First-principles data

r2SCAN+rVV10 gives monoclinic NpCl3F (C2/m, #12) an atomic volume of 23.3 Å³/atom. r2SCAN with HSE06 band edges gives interstitial H in Zn2VN3 (Cmc21) a (+/0) defect level above the top of the valence band of 2.30 eV and a (+/0) defect level below the bottom of the conduction band of 0.04 eV.